DFT results

| crystal | symmetry | functional | remark | formation energy [eV/atom] |
|---|---|---|---|---|
| PbCdSn₂Se₄ | Pmmm | r²SCAN+rVV10 | - | -0.54 |
| HfNbZnIn | P4mm | PBEsol | - | -0.11 |
| Sc₃TlIn₂Te₆ | C2/m | r2SCAN | - | -1.04 |
| InNbCu₄ | F4̄3m | SCAN | doubtful: it includes the strain energy of another functional's geometry | 0.07 |
| CsBa2O6I | R3 | PBEsol | - | -1.76 |
| Ba₃Zr₂PbO₉ | P3̄m1 | LDA | doubtful: it includes the strain energy of another functional's geometry | -3.19 |
| Zn₂ScIn₃O₈ | R3̄m | MACE-MPA-0 (machine-learned potential) | - | -2.00 |
| Sc₃Zr | Cmmm | r²SCAN+rVV10 | doubtful: it includes the strain energy of another functional's geometry | 0.06 |
| TaTiGe | I4/mmm | LDA | doubtful: it includes the strain energy of another functional's geometry | -0.50 |
| CdSn₂Se₂Te | P3m1 | BEEF-vdW | - | -0.40 |
| Ti4InSnC2 | P-6m2 | AM05 | doubtful: it includes the strain energy of another functional's geometry | -0.79 |
| Pb2AlNbO6 | Fm-3m | MACE-MPA-0 (machine-learned potential) | - | -2.25 |
| ordered Mg₀.₄Zn₀.₆S | I4̄m2 | TM | doubtful: it includes the strain energy of another functional's geometry | -1.04 |
| LiInS₂ | P3m1 | rSCAN | doubtful: it includes the strain energy of another functional's geometry | -1.09 |
| YNiGa₂ | R3̄m | r²SCAN+rVV10 | doubtful: it includes the strain energy of another functional's geometry | -0.64 |
| Cu₃Ni₃Sn₂ | Fmmm | r2SCAN | - | -0.03 |